[r²SCAN] tetragonal Pb₄SSe₃ (P4/mmm), -4.5% [001] uniaxial strain: lowest Γ-point phonon frequency excluding acoustic modes (imaginary reported as negative) = -43.41 cm⁻¹
[SevenNet-0+D3(BJ) (machine-learned potential)] CaF2 (Fm-3m): lowest Γ-point phonon frequency excluding acoustic modes (imaginary reported as negative) = 215.0 cm⁻¹
[PBE+D3(BJ)] hexagonal bismuth tellurochloride (BiTeCl) (P6₃mc), biaxial ε_∥ = -0.8%, (0001) plane: lowest Γ-point phonon frequency excluding acoustic modes (imaginary reported as negative) = 21.86 cm⁻¹
[GGA-PBE] tetragonal LuAlN₂ (I4₁/amd): lowest Γ-point phonon frequency excluding acoustic modes (imaginary reported as negative) = -245.1 cm⁻¹, ⟨ε_∞⟩ = 7.354
[SevenNet-l3i5 (machine-learned potential)] monoclinic GeTi₂O₆ (C2): lowest Γ-point phonon frequency excluding acoustic modes (imaginary reported as negative) = 67.01 cm⁻¹
[rigid-ion Morse (force field)] 2H delafossite cuprous aluminate, -4.5% [0001] uniaxial strain: lowest Γ-point phonon frequency excluding acoustic modes (imaginary reported as negative) = -160.9 cm⁻¹
[MACE-MPA-0 (machine-learned potential)] tetragonal Ba₄PbHf₅O₁₅ (P4/mmm): lowest Γ-point phonon frequency excluding acoustic modes (imaginary reported as negative) = -73.22 cm⁻¹
[MACE-MPA-0 (machine-learned potential)] TlNaH2O2 (Pm) (remark: doubtful: it relaxed to a cell whose proportions differ from the given one's by over 8%): lowest Γ-point phonon frequency excluding acoustic modes (imaginary reported as negative) = 61.35 cm⁻¹
[PET-OMAD-S (machine-learned potential)] rhombohedral antimony (R3̄m), +2% [112̄0] uniaxial strain: lowest Γ-point phonon frequency excluding acoustic modes (imaginary reported as negative) = 81.00 cm⁻¹
[optB86b-vdW] cubic Ru₃Rh (Pm3̄m): lowest Γ-point phonon frequency excluding acoustic modes (imaginary reported as negative) = 126.1 cm⁻¹
[vdW-DF] tetragonal Ge₄SSe₃ (P4/mmm): lowest Γ-point phonon frequency excluding acoustic modes (imaginary reported as negative) = -148.6 cm⁻¹
[GGA-PBEsol] rhombohedral ScInN₂ (R3̄m): lowest Γ-point phonon frequency excluding acoustic modes (imaginary reported as negative) = 136.1 cm⁻¹